Relaxed structures from a DFT study of a free-standing (001) film of 6 cation layers cut from antipolar orthorhombic (Pbca) HfO2; indexed on a 10.0 × 5.2 × 5.0 Å cell, bare, doped with 1 Ti for Hf per 52 Å² cell

They can include metastable forms, forms that only their symmetry keeps from distorting, and reference structures, such as a clean host or a free molecule. Many lattices were held, and may come from another functional. Learned potentials proposed many of the starting structures, and made any amorphous part.

A film (23 Hf, 48 O and 1 Ti atoms), relaxed in r2SCAN+rVV10:
72
Lattice="5.2154 0 0 0 9.9764 0 0 0 30.2" pbc="T T F"
O 1.584 2.039 6.984
O 4.191 2.942 6.985
Hf 5.151 1.521 7.944
Hf 2.542 3.462 7.943
O 3.857 0.022 8.744
O 1.248 4.964 8.736
O 3.749 5.123 8.829
O 1.143 9.839 8.836
O 1.054 2.438 9.442
O 3.661 2.548 9.445
Hf 2.475 0.894 10.002
Hf 5.083 4.093 9.995
Hf 2.463 6.079 10.081
Hf 5.069 8.884 10.086
O 0.639 7.062 10.602
O 3.248 7.9 10.604
O 4.039 0.23 11.334
O 1.432 4.754 11.323
O 3.9 5.24 11.362
O 1.29 9.718 11.371
O 2.046 2.043 11.998
O 4.656 2.936 12.002
Hf 0.259 1.21 12.634
Hf 2.865 3.772 12.625
Hf 0.245 6.148 12.569
Hf 2.854 8.818 12.575
O 2.03 7.065 13.164
O 4.631 7.894 13.18
O 1.314 4.753 13.832
O 3.924 0.229 13.851
O 4.044 5.22 13.858
O 1.438 9.734 13.878
O 0.72 2.082 14.535
O 3.324 2.893 14.528
Hf 5.108 3.852 15.132
Hf 2.502 6.128 15.068
Hf 5.099 8.847 15.094
Hf 2.5 1.125 15.152
O 0.703 7.061 15.65
O 3.313 7.897 15.701
O 1.441 4.746 16.344
O 4.04 0.243 16.376
O 3.922 5.212 16.362
O 1.316 9.744 16.4
O 2.029 2.083 17.069
O 4.633 2.909 17.05
Hf 0.252 6.213 17.549
Hf 2.86 3.836 17.641
Hf 2.867 8.771 17.632
Hf 0.248 1.162 17.661
O 2.047 7.014 18.151
O 4.697 7.968 18.153
O 1.295 4.756 18.847
O 3.9 0.299 18.886
O 4.047 5.235 18.855
O 1.417 9.768 18.921
O 0.659 2.124 19.644
O 3.27 2.962 19.669
Hf 2.46 1.138 20.149
Hf 5.105 3.965 20.147
Hf 2.514 5.935 20.152
Hf 5.043 9.082 20.235
O 3.354 7.818 20.398
O 0.931 7.366 20.777
O 1.237 4.862 21.4
O 3.981 5.266 21.419
O 3.739 0.187 21.451
O 1.237 9.946 21.484
Hf 2.536 8.472 22.117
Ti 0.2 6.455 22.29
O 4.324 7.785 22.808
O 1.642 7.036 23.216

A film (23 Hf, 48 O and 1 Ti atoms), relaxed in r2SCAN+rVV10:
72
Lattice="5.2154 0 0 0 9.9764 0 0 0 30.2" pbc="T T F"
O 1.579 2.001 6.975
O 4.187 2.912 6.978
Hf 5.144 1.488 7.935
Hf 2.534 3.428 7.933
O 1.24 4.931 8.72
O 3.849 9.969 8.737
O 3.74 5.093 8.813
O 1.134 9.807 8.829
O 1.045 2.406 9.433
O 3.65 2.516 9.437
Hf 2.465 0.861 9.995
Hf 5.075 4.062 9.978
Hf 2.455 6.049 10.066
Hf 5.059 8.852 10.078
O 0.626 7.028 10.581
O 3.238 7.869 10.593
O 4.028 0.197 11.329
O 1.424 4.721 11.305
O 3.891 5.207 11.344
O 1.28 9.684 11.365
O 2.037 2.008 11.99
O 4.647 2.902 11.993
Hf 0.234 6.121 12.547
Hf 0.249 1.176 12.626
Hf 2.855 3.739 12.608
Hf 2.847 8.791 12.573
O 2.025 7.028 13.127
O 4.627 7.866 13.171
O 3.917 0.205 13.849
O 1.305 4.725 13.809
O 4.037 5.188 13.836
O 1.426 9.703 13.876
O 0.712 2.058 14.524
O 3.313 2.869 14.522
Hf 2.499 6.102 15.029
Hf 2.488 1.101 15.142
Hf 5.102 3.827 15.114
Hf 5.084 8.816 15.1
O 0.704 7.029 15.621
O 3.268 7.896 15.641
O 1.444 4.725 16.316
O 3.918 5.199 16.343
O 4.022 0.24 16.377
O 1.297 9.729 16.401
O 4.641 2.893 17.039
O 2.029 2.052 17.073
Hf 0.254 6.182 17.522
Hf 2.855 3.821 17.618
Hf 2.87 8.754 17.6
Hf 0.237 1.135 17.666
O 4.647 7.905 17.989
O 2.032 7.037 18.217
O 1.311 4.737 18.824
O 4.035 5.242 18.85
O 3.96 0.193 18.924
O 1.406 9.751 18.949
O 0.669 2.121 19.626
O 3.288 2.913 19.586
Hf 2.485 1.128 20.092
Hf 5.079 3.955 20.103
Hf 2.474 6.003 20.133
Ti 5.138 9.271 20.356
O 1.006 7.638 20.724
O 3.671 7.663 20.717
O 1.128 5.012 21.31
O 3.795 0.196 21.39
O 3.841 5.106 21.409
O 1.218 0.087 21.485
Hf 5.118 6.623 22.171
Hf 2.544 8.514 22.242
O 1.559 7.102 23.155
O 4.154 7.981 23.225

A film (23 Hf, 48 O and 1 Ti atoms), relaxed in r2SCAN+rVV10:
72
Lattice="5.2154 0 0 0 9.9764 0 0 0 30.2" pbc="T T F"
O 1.578 2.055 6.998
O 4.186 2.963 6.998
Hf 5.143 1.539 7.956
Hf 2.535 3.479 7.956
O 3.85 0.038 8.755
O 1.242 4.98 8.752
O 3.742 5.139 8.845
O 1.136 9.855 8.847
O 1.046 2.454 9.456
O 3.652 2.563 9.456
Hf 2.467 0.909 10.013
Hf 5.075 4.108 10.011
Hf 2.454 6.095 10.096
Hf 5.063 8.9 10.098
O 0.633 7.08 10.618
O 3.24 7.916 10.618
O 4.031 0.246 11.343
O 1.424 4.771 11.34
O 3.893 5.261 11.38
O 1.282 9.736 11.382
O 2.036 2.062 12.014
O 4.648 2.954 11.998
Hf 0.247 1.231 12.643
Hf 2.861 3.79 12.636
Hf 0.241 6.162 12.587
Hf 2.845 8.825 12.585
O 2.021 7.078 13.186
O 4.63 7.911 13.192
O 3.914 0.242 13.852
O 1.305 4.766 13.854
O 4.04 5.239 13.883
O 1.432 9.754 13.883
O 3.328 2.904 14.513
O 0.704 2.1 14.555
Hf 2.498 1.154 15.144
Hf 2.491 6.113 15.101
Hf 5.099 8.861 15.096
Hf 5.091 3.871 15.165
O 0.7 7.076 15.697
O 3.309 7.901 15.697
O 4.027 0.266 16.361
O 1.457 4.737 16.372
O 3.89 5.19 16.397
O 1.307 9.808 16.395
O 2.005 2.213 17.074
O 4.543 2.935 17.08
Ti 2.849 3.801 17.623
Hf 0.25 6.179 17.588
Hf 2.856 8.758 17.594
Hf 0.219 1.193 17.667
O 2.024 7.043 18.222
O 4.644 7.928 18.204
O 3.886 0.259 18.842
O 1.303 4.692 18.797
O 4.014 5.207 18.84
O 1.419 9.761 18.881
O 3.206 2.922 19.516
O 0.598 2.055 19.623
Hf 2.447 1.1 20.123
Hf 5.044 3.893 20.07
Hf 2.461 5.86 20.164
Hf 5.069 9.076 20.211
O 1.039 7.42 20.748
O 3.644 7.522 20.741
O 1.118 4.842 21.327
O 3.728 0.132 21.367
O 3.838 4.987 21.429
O 1.234 9.944 21.465
Hf 5.134 6.489 22.235
Hf 2.521 8.427 22.245
O 1.564 7.002 23.202
O 4.175 7.913 23.196

A film (23 Hf, 48 O and 1 Ti atoms), relaxed in r2SCAN+rVV10:
72
Lattice="5.2154 0 0 0 9.9764 0 0 0 30.2" pbc="T T F"
O 4.226 2.958 6.987
O 1.63 2.015 7.05
Hf 5.159 1.523 7.958
Hf 2.58 3.478 7.958
O 3.871 0.002 8.711
O 1.262 4.937 8.774
O 1.143 9.796 8.81
O 3.766 5.116 8.859
O 3.664 2.53 9.438
O 1.032 2.397 9.506
Hf 2.485 0.862 9.935
Hf 5.088 4.083 10.042
Hf 2.467 6.061 10.119
Hf 5.077 8.885 10.099
O 0.642 7.07 10.609
O 3.238 7.918 10.598
O 4.021 0.264 11.31
O 1.441 4.746 11.359
O 3.89 5.228 11.389
O 1.294 9.806 11.357
O 4.562 2.967 12.042
O 2.025 2.208 12.119
Hf 0.226 1.237 12.647
Ti 2.887 3.723 12.641
Hf 0.243 6.12 12.579
Hf 2.845 8.817 12.561
O 4.627 7.91 13.147
O 2.009 7.087 13.168
O 3.907 0.25 13.812
O 1.322 4.738 13.819
O 1.422 9.766 13.841
O 4.036 5.235 13.856
O 0.659 2.076 14.547
O 3.281 2.936 14.456
Hf 2.488 6.102 15.047
Hf 2.478 1.16 15.118
Hf 5.089 3.876 15.111
Hf 5.09 8.841 15.058
O 0.702 7.079 15.671
O 3.309 7.889 15.665
O 4.021 0.242 16.321
O 1.416 4.756 16.337
O 3.905 5.224 16.367
O 1.297 9.754 16.352
O 2.004 2.095 17.016
O 4.597 2.907 17.007
Hf 0.223 1.168 17.615
Hf 2.834 3.841 17.634
Hf 0.241 6.211 17.572
Hf 2.845 8.768 17.561
O 2.029 7.044 18.204
O 4.635 7.939 18.197
O 3.877 0.266 18.823
O 1.27 4.743 18.838
O 4.021 5.229 18.875
O 1.409 9.754 18.862
O 0.619 2.089 19.582
O 3.228 2.923 19.597
Hf 2.44 1.1 20.107
Hf 5.05 3.907 20.121
Hf 2.455 5.894 20.204
Hf 5.062 9.092 20.192
O 1.033 7.44 20.754
O 3.641 7.548 20.754
O 3.729 0.148 21.358
O 1.122 4.864 21.371
O 3.836 5.024 21.463
O 1.228 9.966 21.451
Hf 5.129 6.527 22.256
Hf 2.522 8.468 22.252
O 1.563 7.047 23.213
O 4.171 7.952 23.212

A film (23 Hf, 48 O and 1 Ti atoms), relaxed in r2SCAN+rVV10:
72
Lattice="5.2154 0 0 0 9.9764 0 0 0 30.2" pbc="T T F"
O 1.588 2.029 6.996
O 4.196 2.932 6.996
Hf 5.155 1.511 7.955
Hf 2.547 3.452 7.955
O 1.254 4.954 8.749
O 3.862 0.01 8.755
O 3.755 5.112 8.842
O 1.149 9.829 8.844
O 1.059 2.426 9.455
O 3.665 2.536 9.456
Hf 2.478 0.883 10.014
Hf 5.09 4.08 10.009
Hf 2.47 6.067 10.096
Hf 5.076 8.876 10.095
O 0.647 7.056 10.615
O 3.267 7.882 10.634
O 4.042 0.218 11.343
O 1.438 4.743 11.333
O 3.909 5.23 11.373
O 1.299 9.704 11.38
O 2.051 2.022 12.015
O 4.656 2.921 12.008
Hf 0.255 1.184 12.646
Hf 2.867 3.758 12.629
Hf 0.243 6.161 12.574
Hf 2.867 8.812 12.602
O 2.051 7.05 13.152
O 4.66 7.904 13.24
O 1.312 4.771 13.835
O 3.936 0.205 13.86
O 4.04 5.224 13.863
O 1.406 9.695 13.891
O 0.726 2.091 14.517
O 3.325 2.89 14.524
Hf 2.507 6.154 15.047
Hf 2.49 1.102 15.12
Hf 5.105 3.853 15.122
Ti 5.096 8.831 15.084
O 0.715 7.205 15.646
O 3.396 7.917 15.646
O 4.069 0.201 16.31
O 1.43 4.809 16.324
O 1.279 9.727 16.335
O 3.928 5.242 16.357
O 2.033 2.076 17.019
O 4.634 2.917 17.024
Hf 2.874 8.776 17.548
Hf 0.243 1.152 17.603
Hf 2.848 3.843 17.615
Hf 0.244 6.229 17.564
O 2.047 7.048 18.159
O 4.642 7.936 18.231
O 3.895 0.274 18.81
O 1.283 4.751 18.82
O 1.431 9.754 18.85
O 4.035 5.232 18.86
O 0.634 2.084 19.584
O 3.238 2.93 19.58
Hf 2.455 1.104 20.097
Hf 5.067 3.903 20.101
Hf 2.472 5.889 20.194
Hf 5.077 9.089 20.182
O 1.049 7.434 20.736
O 3.656 7.542 20.751
O 3.745 0.145 21.345
O 1.137 4.859 21.356
O 3.853 5.018 21.449
O 1.246 9.961 21.44
Hf 5.144 6.524 22.241
Hf 2.54 8.465 22.244
O 1.58 7.04 23.197
O 4.189 7.948 23.204
